DFT results

Zr$_2$TiN$_4$ (Cmc2$_1$) by r2SCAN => formation energy per atom -1.73 eV per atom
Mn$_2$Co (Imma) by r2SCAN => formation energy per atom -0.11 eV per atom